amorphous phase of In-Ga-Zn-O with 5:1:3 cation stoichiometry, Zn atom (neighbours O at 1.99, 2.01, 2.08, 2.11 and 2.20 Å; nearest metal Zn at 2.86 Å), defect-free, quenched sample 5 | r²SCAN (remark: not checked against measurements; a learned potential made the glass) | initial-state Zn 1s binding energy relative to the average for zinc in the defect-free film: -0.21 eV
bare (111)-oriented palladium surface, N atom (in C2H6N; bonded to 2 C, and to 2 Pd of the surface) of the adsorbed product of the step Ti(NMe2)4 → Ti(NMe2)3* + NMe2*, coverage 0.95 per nm² | r2SCAN ΔSCF on r2SCAN+rVV10 geometries (remark: its lab check passed, but had no case like this; the product may have lower forms) | N 1s binding energy (referenced to the Fermi level, calibrated to one measured line): 397.85 eV
gaseous GaHBr2, name: dibromohydridogallium | binary-encounter-Bethe (BEB) theory on G0W0 levels//ωB97X-D3(BJ) (remark: not checked against measurements) | rate coefficient for ionization by electron impact (Maxwell–Boltzmann distribution, k_BT_e = 2 eV): 3.4e-16 m³/s | rate coefficient for ionization by electron impact (Maxwell–Boltzmann distribution, k_BT_e = 3 eV): 2.9e-15 m³/s | rate coefficient for ionization by electron impact (Maxwell–Boltzmann distribution, k_BT_e = 5 eV): 1.9e-14 m³/s | rate coefficient for ionization by electron impact (Maxwell–Boltzmann distribution, k_BT_e = 10 eV): 9.2e-14 m³/s
O interstitial in amorphous In-Ga-Zn-O (In:Ga:Zn = 4:1:1), at a site where it rests at charge 0 as a peroxide ion, with O bonded to Zn at 2.01 Å, In at 2.21 Å, In at 2.65 Å, and O bonded to In at 2.20 Å, In at 2.26 Å | r²SCAN (remark: a learned potential made the glass; not checked against measurements, and a related check on crystals missed; the RPA puts such levels lower in energy; one site in one model; includes a lasting rearrangement of the glass) | charge-state transition level (-2/0) under the CBM: 0.29 eV
monoclinic ZrO2 (P21/c), Zn on Zr's site, net spin 1 μB at charge -1 and 0 μB at charge -2 | DD-r2SCAN (remark: one charge is never the lowest (negative U); such values missed their lab check) | PL FWHM (0 K, electron capture, initial charge -1): 0.60 eV
sinoite (Si₂N₂O), Cr dopant on a Si site (Cr_Si), charge +1, spin 1/2, about C1 symmetry, nucleus: Si with 1 O at 1.61 Å and 3 N at 1.71 to 1.76 Å, 3.07 Å from the atom with the most spin | HSE06 (remark: the isotropic part lacks core polarization) | smallest-magnitude principal value of the ²⁹Si hyperfine tensor: -10.7 MHz | ²⁹Si A-tensor principal component of second-largest magnitude: -11.2 MHz | largest-magnitude principal value of the ²⁹Si hyperfine tensor: -13.8 MHz
thermal ALD of CuAl2 on Al-terminated θ-CuAl2(001) from [Cu(Me-amd)]2, then AlH(CH3)2, doses: 10 Pa for 2 s then 100 Pa for 10 s, with 5 s purges, Me-amd: N,N'-dimethylacetamidinate | a mean-field microkinetic model on optB88-vdW//rev-vdW-DF2 (worse than guessing on published processes) (remark: this model missed its lab check; growth from the precursor alone may be false; the precursor already loosens a ligand as it lands; the model has no sink for the precursor's carbon, so any that stays limits growth; saturation is unsure, as dense layers rebuild the surface; growth, off the film's composition, with solid AlN favoured; the co-reactant alone keeps depositing its own metal) | net per-cycle Al growth at 100 °C: 4.9 atoms/nm² | net per-cycle Cu growth at 100 °C: 4.8 atoms/nm²
Si(100)-2×1 with the dangling bond of every dimer atom saturated by one I, etch step (*Si)2(*SiI)SiI + Cl2(g) → (*Si)2SiICl + *SiICl (Cl2 breaking the Si-Si dimer bond), 1.18 nm² cell | r2SCAN+rVV10 (remark: includes the strain of a crowded layer) | zero-point energy correction to the adsorption energy prior to reaction: 0.01 eV | ZPE correction to the reaction energy (separated reactants → product): 0.04 eV
amorphous In-Ga-Zn oxide (In:Ga:Zn = 1:4:1), O atom (neighbours Ga at 1.85 Å (which has 4 O), Ga at 1.92 Å (5 O), Ga at 1.95 Å (4 O); 3.72 Å from the defect) at interstitial H (charge -1; as H on metal; nearest metals In at 1.9 Å, Ga at 1.9 Å, Zn at 2.6 Å, Ga at 2.8 Å and Zn at 3.1 Å) | LAK on r2SCAN geometries (remark: such values missed their lab check; a learned potential made the glass; usually not the lowest form at this charge; includes a lasting rearrangement of the glass) | ¹⁷O C_Q: 3.27 MHz | asymmetry parameter of the nuclear quadrupole interaction: 0.07
(101)-oriented alpha-cristobalite SiO₂ with 4.9 Q3 Si-OH surface sites per nm², band of the bend of OH bonded to Si (mixed with the Si-O stretch of OH bonded to Si; motion of the slab's own bonds; 2 modes per cell) at the reacting site before the step O-H* + HfI4 → O-HfI3* + HI, 1.6 nm² cell | HSE06-D3(BJ) (remark: not checked against measurements) | out-of-plane IR intensity per cell: 0.7 km/mol
non-crystalline Ga-Zn oxide of metal composition Ga:Zn = 2:1, Ga atom (with a share of the trapped electrons; neighbours O at 1.91, 1.93 and 1.94 Å; nearest metal Zn at 2.37 Å; 4.08 Å from the defect) at an O vacancy holding one H (charge -1; as H on metal; the missing O was bonded to 2 Ga and 2 Zn; nearest metals Ga at 1.6 Å, Ga at 2.1 Å, Zn at 2.4 Å, Zn at 3.3 Å and Zn at 3.4 Å) | r²SCAN (remark: a learned potential made the glass; metals trap two of the electrons; includes a lasting rearrangement of the glass) | gain ΔN_s in sphere-integrated s-state occupation, referenced to the same atom in the defect-free system: 0.13
Al₂O₃-on-Al₀.₂₅Ga₀.₇₅N heterostructure with (0001) substrate orientation, Al atom (bonded to 1 H at 1.73 Å and 4 N at 1.93 to 1.99 Å; bonded to the added H; 4.2 Å into the Al0.25Ga0.75N from the interface at the N face (000-1) of Al0.25Ga0.75N) at interstitial H (charge -1; 4.8 Å into the Al0.25Ga0.75N from the interface at the N face (000-1) of Al0.25Ga0.75N) in a stack | PBEsol ΔSCF on HSE06 geometries (remark: atoms' shifts narrowly missed their lab check; one small model of the interface; the glass has partly ordered; the frozen core made Al's shifts 12% off in test molecules) | Al 2p binding energy shift referenced to the average in the interior of defect-free Al₀.₂₅Ga₀.₇₅N: -0.61 eV | Al 2p ΔBE (initial-state part, ref. mean BE inside Al₀.₂₅Ga₀.₇₅N without the defect): -0.54 eV | Al 2p CLS, final-state term (zero at the mean line inside defect-free Al₀.₂₅Ga₀.₇₅N): -0.07 eV
reaction Rh(cod)(Cp)* → Rh(cod)* + (Cp)* on Rh(111) precovered with 5.7 NH per nm², 1.57 nm² cell, cod: 1,5-cyclooctadiene | optB88-vdW//rev-vdW-DF2 (remark: the same calculation in rev-vdW-DF2 missed its lab check on clean surfaces' barriers; the barrier may be too high, as the path starts above the reactants' lowest state; a lower path may have been missed) | E_TS − E_IS, with the adsorbed reactant as initial state: 2.31 eV | transition-state energy relative to the gas-phase reactant: 1.07 eV
β-Si₃N₄(0001) surface terminated with 6.0 NH₂ and 6.0 NH per nm², band of the Hf-N stretch of NH2 bonded to Hf (one mode per cell) at the reacting site before the step N-Hf(NH2)(NEtMe)2* + NH3 → N-Hf(NH2)2(NEtMe)* + HNEtMe (earlier: Hf(NEtMe)4 binds at N-H and loses NEtMe as HNEtMe, then NH3 replaces the grafted group's NEtMe with NH2, releasing HNEtMe), 1.5 nm² cell | rev-vdW-DF2 | mean bond distance of the stretching bonds: 2.111 Å
amorphous InGaZnO4 with 6.9 OH per nm², band of the O-H stretch of hydrogen-bonded OH bonded to Ga and In (one mode per cell) at the reacting site before the step O-MoO2Cl* + H2O → O-MoO2(OH)* + HCl (earlier: MoO2Cl2 binds at O-H and loses Cl as HCl), 1.2 nm² cell | rev-vdW-DF2 (remark: not checked against measurements; one small patch, and a learned potential made the glass) | out-of-plane IR intensity per cell: 89 km/mol
non-crystalline Ga-Zn oxide of metal composition Ga:Zn = 5:1, O atom (bonded to 3 Ga; 3.03 Å from the defect) at interstitial H (charge -1; as a hydroxyl; nearest metals Ga at 2.4 Å, Ga at 2.5 Å, Ga at 2.6 Å, Ga at 3.1 Å and Ga at 3.2 Å) | HSE06 on r2SCAN geometries (remark: such values missed their lab check; a learned potential made the glass; metals trap two of the electrons; includes a lasting rearrangement of the glass) | ¹⁷O C_Q: 4.63 MHz
clean NiAl(110) surface, ordered monolayer of the thiol C10H5F17S (R-SH → RS* + ½ H2, R = 1H,1H,2H,2H-perfluorodecyl) | BEEF-vdW on rev-vdW-DF2 geometries (remark: not checked against measurements; a small difference, which magnifies errors) | ΔE_rxn per additional molecule for a coverage change from 2.47 to 2.89 nm⁻² (exothermic if negative): -1.1 eV | ΔE_rxn per additional molecule for a coverage change from 2.89 to 3.46 nm⁻² (exothermic if negative): -1.9 eV
bare Al(111), band of the Al-Mo stretch of Mo bonded to four Al, two Cl and O (mixed with the motion of the slab's own bonds; one mode per cell) at the reacting site after the step MoO2Cl2 → MoOCl2* + O*, 1.1 nm² cell | rev-vdW-DF2 (remark: such values missed their lab check in r2SCAN+rVV10; the product may have lower forms; less sure, as it couples to atoms that were held) | harmonic frequency: 295 cm^-1
amorphous In-Ga-Zn oxide (In:Ga:Zn = 2:3:1), O atom (bonded to 1 In and 2 Ga at 1.83 to 2.18 Å) (the lower in coupling of 2 such), defect-free, quenched sample 7 | r2SCAN with semicore states (remark: such values missed their lab check; a learned potential made the glass) | ¹⁷O C_Q: 3.05 MHz
loss of one H atom from adsorbed CH₃CHCHC to the Co/Si-terminated CoSi₂(110) surface, leaving CH₃CCHC* and H* | RPBE//rev-vdW-DF2 | E_TS − E_IS, with the adsorbed reactant as initial state: 0.74 eV
single Sn atom on unsupported 1H-phase MoTe₂ monolayer with one Mo atom removed, where it lands | r2SCAN+rVV10 (remark: this method missed its lab check) | out-of-plane distance from the center plane of the sheet: 3.18 Å
clean AlN(101̄0), C atom (bonded to 2 F and C, and to N of the surface) of intact adsorbed hexafluorobutadiene, coverage 1.08 per nm² | HSE06 ΔSCF on r2SCAN+rVV10 geometries (remark: its lab check passed, but had no case like this; at best metastable, as a reacted form is lower) | C 1s BE (vs. E_vac of the adsorbate-free surface, one-point calibration to experiment): 295.10 eV
substitutional indium (In_Hf) near the interface in an amorphous HfO₂-on-InGa₃Zn₂O₈ stack, both layers amorphous, 0.6 Å into the amorphous HfO2 from interface 2, at a site bonded to 6 O | TASK (remark: one site in one model; a metastable level in HSE06; includes a wider rearrangement of the stack; involves a charge at which the stack's own anions bond to each other; not converged with the cell's size; the same calculation in HSE06 missed its lab check) | (+1/0) charge transition level above the VBM of amorphous InGa₃Zn₂O₈: 1.23 eV
Ga₂O₃ with an amorphous structure, Ga atom (bonded to 4 O at 1.80 to 1.85 Å) (the higher in coupling of 2 such), defect-free, quenched sample 6 | LAK on r2SCAN geometries (remark: such values missed their lab check; a learned potential made the glass) | ⁷¹Ga quadrupole coupling constant (C_Q): 13.0 MHz
OH-terminated amorphous Ta₂O₅ (4.7 OH nm⁻²), O atom (in C3H8AlO2; bonded to H and Al) of the adsorbed product of the step O-AlMe(OiPr)* + H2O → O-Al(OH)(OiPr)* + CH4 (earlier: AlMe2(OiPr) monomer binds at O-H and loses Me as CH4), coverage 0.79 per nm² | HSE06 ΔSCF on r2SCAN+rVV10 geometries (remark: its lab check passed, but had no case like this; one small patch, and a learned potential made the glass; the surface is metastable, as it has a lower form; the product may have lower forms) | O 1s BE (vs. E_vac of the adsorbate-free surface, one-point calibration to experiment): 535.85 eV | O 1s BE shift from the substrate signal: 0.54 eV
wurtzite-phase Ga₀.₆₇Sc₀.₃₃N(0001) layer between two palladium (111) contacts held at the same potential, 8 cation planes thick, ordered alloy with zigzag chains of the rarer cation, fcc Pd strained to fit the film, abrupt single-domain model | RPBE on r2SCAN+rVV10 geometries (remark: the same calculation in HSE06 missed its lab check) | n-type SBH (polarization away from the interface): 2.06 eV | Φ_n (P pointing toward the interface): 1.91 eV | hole barrier height for polarization directed away from the interface: 1.11 eV | E_F − E_V at the interface that the polarisation points towards: 1.27 eV
initially clean Cu₂O(111) with 7.3 adsorbed HBr molecules per nm², 1.24 nm² cell | r2SCAN+rVV10 (remark: a rebuilt layer, which a real surface needn't reach; from a provisional projection) | ICOHP(Br-Cu), mean for added Br bonded to 2 Cu: -1.87 eV | ICOBI bond index of the Br–Cu bonds, averaged over added Br with Cu coordination number 2: 0.31
chlorinated rutile TiO2(110), with 2.6 terminal Cl and 2.6 bridging Cl per nm², recoil ejection of Cl from the surface, kick along the outward normal to the Cl atom, which has 1 Cl-Ti bond to the surface and is outermost, 1.15 nm² cell at 0 K | HSE06 on r2SCAN geometries (remark: not checked against measurements) | neutral Cl removal energy at frozen geometry: 3.73 eV
O₂* → 2 O* on dmpd-precovered Ru(101̄5) (1.2 dmpd nm⁻²), 1.69 nm² cell, dmpd: 2,4-dimethylpentadienyl | RPBE//rev-vdW-DF2 (remark: an adsorbed state may be short-lived; it may split as it lands) | E_TS − E_IS, with the adsorbed reactant as initial state: 0.02 eV
Mo₅Si₃ (I4/mcm, no. 140), W5Si3-type structure, in shear on (110) along [1-11], other stresses relaxed | PBEsol (remark: not checked against measurements) | engineering shear strain γ_m corresponding to the stress maximum: 23.3 %
ZrSiO4 (I41/amd), vacancy of O next to interstitial H, charge 0, spin 1/2, about Cs symmetry, nucleus: Si with 4 O at 1.63 Å, 3.62 Å from the atom with the most spin | HSE06 (remark: this charge is never the stable one; the isotropic part lacks core polarization) | smallest-magnitude principal value of the ²⁹Si hyperfine tensor: -32.7 MHz | ²⁹Si A-tensor principal component of second-largest magnitude: -32.8 MHz | largest-magnitude principal value of the ²⁹Si hyperfine tensor: -35.2 MHz
Ir(111), with a quarter layer of O in fcc hollows (2×2), band of the twist of CH2 bonded to C and Ir (mixed with the bend of CH bonded to two C and Pt; one mode per cell) at the reacting site after the step Pt(MeCp)Me3 → C9H15Pt* + H* (Pt(MeCp)Me3 dissociates at a C-H bond of the ring's methyl), 1.0 nm² cell | rev-vdW-DF2 (remark: not checked against measurements; the product may have lower forms) | out-of-plane IR intensity per cell: 0.8 km/mol